Computed values

Compound; System; Theory; Remark; Result
a-Si₃N₄ surface bearing 4.3 NH₂ groups and 4.3 NH groups per nm²; "reaction N-H* + Hf(NMe2)4 → N-Hf(NMe2)3* + HNMe2 (Hf(NMe2)4 = tetrakis(dimethylamido)hafnium) at a full inhibitor layer of CF3COOH (bound by CF3COOH + NH2* → C2O2F3* + NH3; 3.4 per nm²), less one molecule per cell,, 1.16 nm² cell"; r2SCAN+rVV10; "not checked against measurements; its edge-sharing tetrahedra may be unusually reactive; one patch of a glass that a learned potential made; the slab has a lower form"; "transition-state energy relative to the separated reactants -0.16 eV; surface reaction barrier starting from the adsorbed state 0.64 eV; TS energy on the inhibited surface relative to that on the uninhibited surface, each at its best site 0.75 eV; adsorbed-product state energy with respect to the isolated reactants -0.38 eV; net reaction energy with reactants and products at infinite separation -0.22 eV"
magnesium film strained to the in-plane lattice constant of bare TiC(100); -; DFT-PBEsol; the same calculation in r2SCAN+rVV10 missed its lab check on wetting; "differential formation energy per atom of monolayer 1, unstrained bulk metal reference (wetting if negative) -0.48 eV; differential formation energy per atom of monolayer 2 (reference: unstrained bulk metal) 0.06 eV; differential formation energy per atom of monolayer 3 (reference: unstrained bulk metal) 0.04 eV; excess surface energy of the monolayer-covered substrate over the bare substrate, bulk-metal reference -0.83 J m⁻²; mean adatom binding energy in the first ML, gas-phase atom reference (positive = bound) 2.20 eV"
a-InGaZnO₄ model prepared by cooling at 3 K/ps; "O atom (bonded to 1 In and 2 Ga; 3.27 Å from the defect) at an O vacancy holding one H (charge -1; as H on metal; the missing O was bonded to 2 In and 1 Zn; nearest metals In at 1.8 Å, In at 1.8 Å, Zn at 2.0 Å, Ga at 3.0 Å and Ga at 3.4 Å)"; DFT-r2SCAN; "such values missed their lab check; a learned potential made the glass; metals trap two of the electrons, and in HSE06 such forms are almost never as stable as charge +1"; "¹⁷O C_Q 5.25 MHz; η_Q 0.79"
gaseous ZnH(NEtMe); name: (ethylmethylamido)hydridozinc; ωB97M-V//ωB97X-D3(BJ); -; "N(2p) character of the hole left by vertical ionisation 75 %; H(1s) character of the hole left by vertical ionisation 18 %; root-mean-square radius of the orbital emptied on vertical ionisation 1.5 Å"
the aqueous conversion of [CeCl(OH)(H2O)6]²⁺ (dodecahedral, singlet) to [CeCl(OH)(H2O)5]²⁺ (capped trigonal prismatic, singlet); balanced by liquid water; PBE0-D3(BJ)/SMD//B3LYP-D4 with no outer waters; not checked against measurements; standard Gibbs free energy change at 25 °C 1.5 kJ/mol
4H-silicon carbide; carbon-site nitrogen (NC), on the 2b site with 4 Si neighbours at a mean 1.88 Å; DD-RSH-CAM; this method missed its lab check; "highest stable charge state 1 e; lowest stable defect charge state 0.00 e"
surface decomposition of CNH₂* to CNH* + H* on the Si termination of tetragonal-phase WSi₂(112); -; harmonic transition-state theory on rev-vdW-DF2; "this method missed its lab check on barriers; the surface itself rearranges"; "log10 k_fwd (s⁻¹) at 200 °C 3.7; log10 k_fwd (s⁻¹) at 300 °C 5.3; log10 k_fwd (s⁻¹) at 400 °C 6.5; 300 °C reverse rate constant per site at unit coverages, log10(k/s⁻¹) 3.0"
bare Ir(111); "surface Ir atom (bonded to 9 Ir, and to F of the adsorbate; level with the adsorbate-free surface's top heavy atom; one of 3 alike) beside reacted SF6 (split into F3S (on Ir) and 3 × F (on Ir)), coverage 0.98 per nm²"; PBEsol ΔSCF on r2SCAN+rVV10 geometries; "its lab check passed, but had no case like this; other products may be lower"; "binding energy of the Ir 4f7/2 photoemission line (zero at the Fermi level, calibrated using one measured line) 60.89 eV; iridium 4f7/2 core-electron binding energy shift (ΔCEBE) from the same level in the substrate 0.08 eV"
an O vacancy holding two H in amorphous In-Zn oxide (In:Zn = 1:1); mean over sites; HISS; "a learned potential made the glass; not checked against measurements"; lowest barrier for a single H hop between metal atoms, charge state 0 0.72 eV
elementary step Al(CH₂CHCH₂)(CH₃)* → Al(CH₃)* + CH₂CHCH₂* on IrAl(110) with mixed Al/Ir termination; -; r2SCAN+rVV10//rev-vdW-DF2; this method puts whole depositions too far uphill; reaction energy with each species adsorbed separately -0.56 eV
Rh(C2H4)2Cp adsorbed on Rh(111) precovered with 10.2 O per nm²; 1.57 nm² cell; RPBE//rev-vdW-DF2; "the same calculation in rev-vdW-DF2 missed its lab check on clean surfaces; it binds differently on the clean surface"; change in adsorption energy relative to the clean surface (positive = weaker binding) 0.19 eV
cyclo[CH₂CH₂CH₂CH₂CHCH](ads) on Ru(101̄5); -; rev-vdW-DF2; -; "ΔE_ZPE,ads -0.06 eV; net Bader charge of the adsorbate -0.20 e; work-function difference between the surface with and without the adsorbate, one adsorbate per 1.35 nm² -0.56 eV; highest-frequency harmonic mode of the adsorbate 3034 cm-1"
reaction Mo(CH2CHCH2)4(g) + 2 chd(g) → Mo(s) + 2 C6H6(g) + 4 CH3CHCH2(g); chd: 1,3-cyclohexadiene; rev-vdW-DF2; this method missed its lab check, putting depositions too far uphill; "ΔE_elec of reaction -2.48 eV; reaction free energy at 200 °C with each gas at 1 bar -5.41 eV; reaction free energy at 300 °C with each gas at 1 bar -5.99 eV; reaction free energy at 400 °C with each gas at 1 bar -6.55 eV"
Al₂O₃ on InP(001) with In termination; "P atom (bonded to 4 In at 2.52 to 2.65 Å; 2.0 Å into the InP from the interface) in a stack"; PBEsol ΔSCF on HSE06 geometries; "atoms' shifts narrowly missed their lab check; one small model of the interface"; "ΔE_B(P 2p) referenced to the average line position inside the InP -0.09 eV; initial-state component of the phosphorus 2p chemical shift from the mean peak position inside the InP -0.13 eV; final-state (relaxation) component of the P 2p chemical shift referenced to the mean peak position inside the InP 0.04 eV"
O⁻ production by DEA to gas-phase SO₂Cl with SOCl as the neutral fragment; -; r2SCAN-D4//ωB97X-D3(BJ); not checked against measurements; thermochemical onset at 0 K 2.35 eV
oxygen interstitial (O_i) in a-In-Ga-Zn-O with In:Ga:Zn = 1:1:4; at a site where it rests at charge 0 as a peroxide ion, with O bonded to Zn at 2.00 Å, In at 2.23 Å, and O bonded to Zn at 1.97 Å, Zn at 1.98 Å; HSE06 (relaxed in HSE06); "a learned potential made the glass; not checked against measurements, and a related check on crystals missed; one site in one model; includes a lasting rearrangement of the glass"; (0/2−) charge transition level above the VBM 1.41 eV